W_2/hydroxylated α-Al<sub>2</sub>O<sub>3</sub>(0001) with 15.3 μ-OH per nm² (most stable structure located, not reacted with the substrate) was studied in DFT-PBEsol (remark: the same calculation in r2SCAN+rVV10 missed its lab check; may include a change of the surface itself; rests on an intact structure that is metastable against reacting with the surface), where its E<sub>b</sub> = [n E<sub>adatom</sub>/slab − E<sub>cluster</sub>/slab − (n − 1) E<sub>slab</sub>]/n equals 2.36 eV, its single-atom removal energy, referenced to an isolated adatom on the surface equals 4.71 eV, its excess energy per atom relative to the bulk metal equals 5.67 eV and its binding energy per atom relative to free atoms (positive = bound) equals 3.47 eV. a 3-atom Ru cluster on Si(100)-(2×1), with one H on each dimer atom (lowest form found, including any reaction with the surface) was studied in DFT-PBEsol (remark: the same calculation in r2SCAN+rVV10 missed its lab check; an atom lies within the surface; it reacts with the surface, and a lower structure may well be missing), where its E<sub>b</sub> = [n E<sub>adatom</sub>/slab − E<sub>cluster</sub>/slab − (n − 1) E<sub>slab</sub>]/n equals 0.98 eV, its excess energy per atom relative to the bulk metal equals 1.13 eV and its binding energy per atom relative to free atoms (positive = bound) equals 6.64 eV. an adsorbed molybdenum cluster of 5 atoms on single-layer MoSe<sub>2</sub> (most stable structure located, not reacted with the substrate) was studied in r2SCAN+rVV10 (remark: this method missed its lab check), where its E<sub>b</sub> = [n E<sub>adatom</sub>/slab − E<sub>cluster</sub>/slab − (n − 1) E<sub>slab</sub>]/n equals 2.05 eV, its excess energy per atom relative to the bulk metal equals 2.97 eV and its binding energy per atom relative to free atoms (positive = bound) equals 3.01 eV. Within RPBE, a 3-atom Ru cluster on Mo(110), with half a layer of O in threefold hollows (2×1) (lowest form found, including any reaction with the surface) (remark: the same calculation in r2SCAN+rVV10 missed its lab check; it reacts with the surface, and a lower structure may well be missing) is found to have an E<sub>b</sub> = [n E<sub>adatom</sub>/slab − E<sub>cluster</sub>/slab − (n − 1) E<sub>slab</sub>]/n of 0.70 eV, an excess energy per atom relative to the bulk metal of 1.13 eV and a binding energy per atom relative to free atoms (positive = bound) of 4.85 eV. Within HSE06+D3(BJ)//r2SCAN+rVV10, a 6-atom Cu cluster on β-Si3N4(10-10) with 4.5 NH2 and 4.5 NH per nm² (lowest form found, unreacted with the surface) (remark: the same calculation in r2SCAN+rVV10 missed its lab check; may include a change of the surface itself) is found to have an E<sub>b</sub> = [n E<sub>adatom</sub>/slab − E<sub>cluster</sub>/slab − (n − 1) E<sub>slab</sub>]/n of 1.25 eV. Within RPBE, 6-atom platinum cluster on the (111) surface of iridium (most stable structure located, not reacted with the substrate) (remark: the same calculation in r2SCAN+rVV10 missed its lab check; a larger cell may hold a lower, longer shape) is found to have an E<sub>b</sub> = [n E<sub>adatom</sub>/slab − E<sub>cluster</sub>/slab − (n − 1) E<sub>slab</sub>]/n of 0.37 eV, a single-atom removal energy, referenced to an isolated adatom on the surface of 0.75 eV, an excess energy per atom relative to the bulk metal of 0.23 eV, a binding energy per atom relative to free atoms (positive = bound) of 4.60 eV, a dissociation energy into adsorbed 4-atom and 2-atom clusters of 1.08 eV and a dissociation energy into adsorbed 3-atom and 3-atom clusters of 0.78 eV. a 5-atom Cu cluster on bare wurtzite ZnO(10-10) (lowest form found, unreacted with the surface) was studied in r2SCAN+rVV10 (remark: this method missed its lab check), where its E<sub>b</sub> = [n E<sub>adatom</sub>/slab − E<sub>cluster</sub>/slab − (n − 1) E<sub>slab</sub>]/n equals 0.88 eV, its single-atom removal energy, referenced to an isolated adatom on the surface equals 1.16 eV, its excess energy per atom relative to the bulk metal equals 1.16 eV, its binding energy per atom relative to free atoms (positive = bound) equals 2.98 eV and its dissociation energy into adsorbed 3-atom and 2-atom clusters equals 1.11 eV. Within rev-vdW-DF2, graphene with an adsorbed Ru_4 cluster (most stable structure located, not reacted with the substrate) (remark: the same calculation in r2SCAN+rVV10 missed its lab check) is found to have an E<sub>b</sub> = [n E<sub>adatom</sub>/slab − E<sub>cluster</sub>/slab − (n − 1) E<sub>slab</sub>]/n of 1.85 eV, a single-atom removal energy, referenced to an isolated adatom on the surface of 2.81 eV, an excess energy per atom relative to the bulk metal of 3.48 eV, a binding energy per atom relative to free atoms (positive = bound) of 3.68 eV and a dissociation energy into adsorbed 2-atom and 2-atom clusters of 3.84 eV. Within r2SCAN+rVV10, a 2-atom Ru cluster on bare Si0.5Ge0.5(100), with buckled dimers (p(2×2)) (best structure found, including reacted configurations) (remark: this method missed its lab check; may include a change of the surface itself; an atom lies within the surface; it reacts with the surface, and a lower structure may well be missing) is found to have an E<sub>b</sub> = [n E<sub>adatom</sub>/slab − E<sub>cluster</sub>/slab − (n − 1) E<sub>slab</sub>]/n of 0.73 eV, an excess energy per atom relative to the bulk metal of 1.11 eV and a binding energy per atom relative to free atoms (positive = bound) of 5.56 eV. a 3-atom Ir cluster on TiN(111), with a full layer of F in the places of the next N (lowest form found, including any reaction with the surface) was studied in r2SCAN+rVV10 (remark: this method missed its lab check; it reacts with the surface, and a lower structure may well be missing; an idealized termination), where its E<sub>b</sub> = [n E<sub>adatom</sub>/slab − E<sub>cluster</sub>/slab − (n − 1) E<sub>slab</sub>]/n equals 0.32 eV, its excess energy per atom relative to the bulk metal equals 2.44 eV and its binding energy per atom relative to free atoms (positive = bound) equals 5.14 eV. Mo_6 supported on α-cristobalite SiO<sub>2</sub>(101) at a surface NH<sub>2</sub> coverage of 4.9 nm⁻² (most stable structure located, not reacted with the substrate) was studied in DFT-PBEsol (remark: the same calculation in r2SCAN+rVV10 missed its lab check; may include a change of the surface itself; rests on an intact structure that is metastable against reacting with the surface; the surface is metastable, as it has a lower form), where its E<sub>b</sub> = [n E<sub>adatom</sub>/slab − E<sub>cluster</sub>/slab − (n − 1) E<sub>slab</sub>]/n equals 3.84 eV, its single-atom removal energy, referenced to an isolated adatom on the surface equals 5.27 eV, its excess energy per atom relative to the bulk metal equals 2.87 eV, its binding energy per atom relative to free atoms (positive = bound) equals 4.25 eV, its dissociation energy into adsorbed 4-atom and 2-atom clusters equals 4.47 eV and its dissociation energy into adsorbed 3-atom and 3-atom clusters equals 6.14 eV. W4 cluster adsorbed on clean GaN(10-10) (most stable structure located, not reacted with the substrate) was studied in DFT-PBEsol (remark: the same calculation in r2SCAN+rVV10 missed its lab check; rests on an intact structure that is metastable against reacting with the surface; the flat form isn't level), where its E<sub>b</sub> = [n E<sub>adatom</sub>/slab − E<sub>cluster</sub>/slab − (n − 1) E<sub>slab</sub>]/n equals 1.32 eV, its single-atom removal energy, referenced to an isolated adatom on the surface equals 2.11 eV, its excess energy per atom relative to the bulk metal equals 2.90 eV, its binding energy per atom relative to free atoms (positive = bound) equals 6.25 eV and its dissociation energy into adsorbed 2-atom and 2-atom clusters equals 2.28 eV. Within DFT-PBEsol, a 2-atom Ru cluster on Ru(0001), with a quarter layer of O in hcp hollows (2×2) (best structure found, including reacted configurations) (remark: the same calculation in r2SCAN+rVV10 missed its lab check; it reacts with the surface, and a lower structure may well be missing) is found to have an E<sub>b</sub> = [n E<sub>adatom</sub>/slab − E<sub>cluster</sub>/slab − (n − 1) E<sub>slab</sub>]/n of 1.14 eV, an excess energy per atom relative to the bulk metal of 1.53 eV and a binding energy per atom relative to free atoms (positive = bound) of 6.24 eV. 5-atom titanium cluster on the (111) surface of copper (most stable structure located, not reacted with the substrate) was studied in RPBE (remark: the same calculation in r2SCAN+rVV10 missed its lab check), where its E<sub>b</sub> = [n E<sub>adatom</sub>/slab − E<sub>cluster</sub>/slab − (n − 1) E<sub>slab</sub>]/n equals 0.81 eV, its single-atom removal energy, referenced to an isolated adatom on the surface equals 1.03 eV, its excess energy per atom relative to the bulk metal equals 1.06 eV, its binding energy per atom relative to free atoms (positive = bound) equals 3.75 eV and its dissociation energy into adsorbed 3-atom and 2-atom clusters equals 1.20 eV. Within RPBE, Sn_2 cluster on the clean Ta-terminated θ-TaN(0001) surface (most stable structure located, not reacted with the substrate) (remark: the same calculation in r2SCAN+rVV10 missed its lab check; a cluster fell apart in this method) is found to have an E<sub>b</sub> = [n E<sub>adatom</sub>/slab − E<sub>cluster</sub>/slab − (n − 1) E<sub>slab</sub>]/n of 0.14 eV, a single-atom removal energy, referenced to an isolated adatom on the surface of 0.28 eV and a binding energy per atom relative to free atoms (positive = bound) of 4.11 eV. Cu_4 on bare CoSi<sub>2</sub>(111) terminated by a Si-Co-Si trilayer (most stable structure located, not reacted with the substrate) was studied in r2SCAN+rVV10 (remark: this method missed its lab check; the flat form isn't level), where its E<sub>b</sub> = [n E<sub>adatom</sub>/slab − E<sub>cluster</sub>/slab − (n − 1) E<sub>slab</sub>]/n equals -0.48 eV, its single-atom removal energy, referenced to an isolated adatom on the surface equals -0.43 eV, its excess energy per atom relative to the bulk metal equals -0.17 eV and its binding energy per atom relative to free atoms (positive = bound) equals 4.30 eV. Within r2SCAN+rVV10, W ad-cluster of 6 atoms on W(110) (most stable structure located, not reacted with the substrate) (remark: this method missed its lab check) is found to have an E<sub>b</sub> = [n E<sub>adatom</sub>/slab − E<sub>cluster</sub>/slab − (n − 1) E<sub>slab</sub>]/n of 0.53 eV, a single-atom removal energy, referenced to an isolated adatom on the surface of 1.06 eV, an excess energy per atom relative to the bulk metal of 0.92 eV, a binding energy per atom relative to free atoms (positive = bound) of 7.43 eV, a dissociation energy into adsorbed 4-atom and 2-atom clusters of 1.25 eV and a dissociation energy into adsorbed 3-atom and 3-atom clusters of 1.85 eV. an adsorbed palladium cluster of 4 atoms on single-layer WSe<sub>2</sub> (most stable structure located, not reacted with the substrate) was studied in r2SCAN+rVV10 (remark: this method missed its lab check), where its E<sub>b</sub> = [n E<sub>adatom</sub>/slab − E<sub>cluster</sub>/slab − (n − 1) E<sub>slab</sub>]/n equals 0.34 eV, its single-atom removal energy, referenced to an isolated adatom on the surface equals 0.68 eV, its binding energy per atom relative to free atoms (positive = bound) equals 2.59 eV and its dissociation energy into adsorbed 2-atom and 2-atom clusters equals 1.10 eV. a 5-atom Ag cluster on bare monoclinic HfO2(-111) (lowest form found, unreacted with the surface) was studied in DFT-PBEsol (remark: the same calculation in r2SCAN+rVV10 missed its lab check), where its E<sub>b</sub> = [n E<sub>adatom</sub>/slab − E<sub>cluster</sub>/slab − (n − 1) E<sub>slab</sub>]/n equals 1.12 eV, its single-atom removal energy, referenced to an isolated adatom on the surface equals 1.16 eV, its excess energy per atom relative to the bulk metal equals 1.20 eV, its binding energy per atom relative to free atoms (positive = bound) equals 1.89 eV and its dissociation energy into adsorbed 3-atom and 2-atom clusters equals 0.96 eV. Within DFT-PBEsol, a 3-atom Ir cluster on bare RuAl(110) (lowest form found, unreacted with the surface) (remark: the same calculation in r2SCAN+rVV10 missed its lab check) is found to have an E<sub>b</sub> = [n E<sub>adatom</sub>/slab − E<sub>cluster</sub>/slab − (n − 1) E<sub>slab</sub>]/n of 0.46 eV, a single-atom removal energy, referenced to an isolated adatom on the surface of 0.61 eV, an excess energy per atom relative to the bulk metal of 1.03 eV and a binding energy per atom relative to free atoms (positive = bound) of 7.35 eV. Within rev-vdW-DF2, a 3-atom Ru cluster on monolayer WS2 (lowest form found, unreacted with the surface) (remark: the same calculation in r2SCAN+rVV10 missed its lab check) is found to have an E<sub>b</sub> = [n E<sub>adatom</sub>/slab − E<sub>cluster</sub>/slab − (n − 1) E<sub>slab</sub>]/n of 1.04 eV, an excess energy per atom relative to the bulk metal of 3.25 eV and a binding energy per atom relative to free atoms (positive = bound) of 3.91 eV. Ir_5 cluster adsorbed on a freestanding MoS<sub>2</sub> monolayer with a top-side S vacancy concentration of 1/16 (most stable structure located, not reacted with the substrate) was studied in rev-vdW-DF2 (remark: the same calculation in r2SCAN+rVV10 missed its lab check; each separated part has a vacancy of its own; rests on an intact structure that is metastable against reacting with the surface), where its E<sub>b</sub> = [n E<sub>adatom</sub>/slab − E<sub>cluster</sub>/slab − (n − 1) E<sub>slab</sub>]/n equals -0.09 eV, its single-atom removal energy, referenced to an isolated adatom on the surface equals -0.79 eV and its dissociation energy into adsorbed 3-atom and 2-atom clusters equals 0.46 eV. 5-atom tin cluster on the (110) surface of tantalum (most stable structure located, not reacted with the substrate) was studied in r2SCAN+rVV10 (remark: this method missed its lab check), where its E<sub>b</sub> = [n E<sub>adatom</sub>/slab − E<sub>cluster</sub>/slab − (n − 1) E<sub>slab</sub>]/n equals 0.30 eV, its single-atom removal energy, referenced to an isolated adatom on the surface equals 0.19 eV, its binding energy per atom relative to free atoms (positive = bound) equals 4.64 eV and its dissociation energy into adsorbed 3-atom and 2-atom clusters equals 0.47 eV. a 4-atom Rh cluster on bare AlN(10-10) (lowest form found, unreacted with the surface) was studied in DFT-PBEsol (remark: the same calculation in r2SCAN+rVV10 missed its lab check; a larger cell may hold a lower, longer shape), where its E<sub>b</sub> = [n E<sub>adatom</sub>/slab − E<sub>cluster</sub>/slab − (n − 1) E<sub>slab</sub>]/n equals 0.79 eV, its single-atom removal energy, referenced to an isolated adatom on the surface equals 0.92 eV, its excess energy per atom relative to the bulk metal equals 1.80 eV, its binding energy per atom relative to free atoms (positive = bound) equals 4.87 eV and its dissociation energy into adsorbed 2-atom and 2-atom clusters equals 0.95 eV.